Calculated properties

We ran optB88-vdW on alpha-GeTe and found that its single-crystal elastic constant C33 is 36.4 GPa, its single-crystal elastic constant C44 is 26.9 GPa and its single-crystal elastic constant C66 is 34.0 GPa.

We ran r2SCAN + spin-orbit coupling on Mg₄TeSe₃ (R3m) and found that its thermoelectric power of the undoped crystal at 900 K is -609 uV/K.

We ran hybrid DFT (HSE06) on As on C's site next to Ge on C's site in C (Fd-3m) and found that its binding energy (positive = bound) for (As(C)–Ge(C))× from As(C)× + Ge(C)× is -1.85 eV.

When a bilayer with MoSi₂N₄ on top of bismuth telluroiodide is calculated with r2SCAN+rVV10 with HSE06 band edges (remark: this method failed a lab check: barrier for holes), the VBO (bottom layer − the top layer) is -0.320 eV.

We ran r2SCAN + spin-orbit coupling on Rh5Pd2Pt5 (C2/m) and found that its magnetocrystalline anisotropy constant is 4.26 MJ/m³, its E_MAE is 0.94 meV per magnetic atom, its μ₀H_a is 23 T, its κ (magnetic hardness) is 4.94 and its theoretical maximum energy product is 44 kJ/m³.

When V on Zn's site in chalcopyrite ZnGeAs2 (I-42d) is calculated with hybrid DFT (HSE06), the (+/0) charge transition level above the VBM is 0.51 eV and the (+/0) charge transition level below the CBM is 0.52 eV.

We ran r2SCAN+rVV10 on TlBiTe2 (R-3m) and found that its Fermi-level DOS including spin-orbit effects is 0.007 per eV per atom.

We ran DFT (r2SCAN) on Mg4TiN4 (P-1) and found that its hole-polaron mass m_pol is 7.8 mₑ.